Simulation summary

crystal; space group; case; theory; remark; result; experiment
HfTa2SiC4; P3m1; -; DFT (PBEsol); -; lowest optical phonon at the zone centre (negative if imaginary) 61.81 cm⁻¹; -
Fe4Ir2GaSi; P-4m2; -; DFT (PBEsol); -; lowest optical phonon at the zone centre (negative if imaginary) 77.68 cm⁻¹; -
Cd6Zn; R-3; -; HSE12s; -; lowest optical phonon at the zone centre (negative if imaginary) 40.97 cm⁻¹; -
Hf2PtNi3Al2; P3m1; -; MACE-MPA-0 (machine-learned potential); -; lowest optical phonon at the zone centre (negative if imaginary) 81.53 cm⁻¹; -
CsNaBr2; P4/nmm; -; PET-OMAD-S (machine-learned potential); -; lowest optical phonon at the zone centre (negative if imaginary) 22.10 cm⁻¹; -
HfSiC2; P-4m2; -; PET-MAD-S 1.6 (machine-learned potential); -; lowest optical phonon at the zone centre (negative if imaginary) 247.5 cm⁻¹; -
LuPd4; I4/m; -; PET-OMAD-S (machine-learned potential); -; lowest optical phonon at the zone centre (negative if imaginary) 96.23 cm⁻¹; -
BaCuTeO6; P312; -; MACE-MPA-0 (machine-learned potential); -; lowest optical phonon at the zone centre (negative if imaginary) 78.49 cm⁻¹; -
TiRhAgSn; F-43m; -; PET-MAD-S 1.6 (machine-learned potential); -; lowest optical phonon at the zone centre (negative if imaginary) 92.81 cm⁻¹; -
Ba4Sn2As5; P2/m; -; PET-OMat-S (machine-learned potential); -; lowest optical phonon at the zone centre (negative if imaginary) -33.19 cm⁻¹; -
Gd6GeTe3Se2; C2/m; -; MACE-MPA-0 (machine-learned potential); not the ground state; lowest optical phonon at the zone centre (negative if imaginary) 57.74 cm⁻¹; -
Pt3Rh3Al2; Pmmm; -; PET-OMat-S (machine-learned potential); -; lowest optical phonon at the zone centre (negative if imaginary) 65.76 cm⁻¹; -
Si3Ge5; P-43m; -; DFT-LDA; -; lowest optical phonon at the zone centre (negative if imaginary) 82.93 cm⁻¹; -
beta-GeS2; P21/c; -; rVV10; -; lowest optical phonon at the zone centre (negative if imaginary) 22.44 cm⁻¹; -
AgZn5; P4/mmm; -; HSE06 hybrid DFT; -; lowest optical phonon at the zone centre (negative if imaginary) 55.59 cm⁻¹; -
C28H20N2O2S2; P21/c; -; r2SCAN+D3(BJ); -; lowest optical phonon at the zone centre (negative if imaginary) 30.04 cm⁻¹; -
RbLiZnTe2; I-4m2; -; PET-OMAD-S (machine-learned potential); -; lowest optical phonon at the zone centre (negative if imaginary) 59.42 cm⁻¹; -
MgS; P3m1; -; r2SCAN meta-GGA; -; "lowest optical phonon at the zone centre (negative if imaginary) 21.73 cm⁻¹; mean electronic relative permittivity 3.760; long-wavelength refractive index (mean over directions) 1.939; birefringence (extraordinary less ordinary index) 0.006"; "MgS (Fm-3m): refractive index = 2.271 (at 589 nm, 298 K); MgS (rock-salt, Fm-3m): electronic permittivity = 5.11"
C10H24Cu2N4O8; P-1; at 1 GPa; rVV10; "not the ground state; doubtful: the run may have ended in a false, metastable or unconverged electronic or spin state"; lowest optical phonon at the zone centre (negative if imaginary) -1874 cm⁻¹; -
Pb3Fe2O4Cl2; I4/mmm; -; PET-OMat-S (machine-learned potential); -; lowest optical phonon at the zone centre (negative if imaginary) 27.93 cm⁻¹; -
Sr3MgZr4O12; P-42m; -; SevenNet-l3i5 (machine-learned potential); -; lowest optical phonon at the zone centre (negative if imaginary) -171.9 cm⁻¹; -
YSc4GaN6; P2/m; -; SevenNet-l3i5 (machine-learned potential); -; lowest optical phonon at the zone centre (negative if imaginary) -34.64 cm⁻¹; -
Sr4ZnSi3; Pmm2; -; MACE-MPA-0 (machine-learned potential); -; lowest optical phonon at the zone centre (negative if imaginary) 49.33 cm⁻¹; -
Ti2NbMn3; P4/mmm; -; PET-OMat-S (machine-learned potential); -; lowest optical phonon at the zone centre (negative if imaginary) 96.18 cm⁻¹; -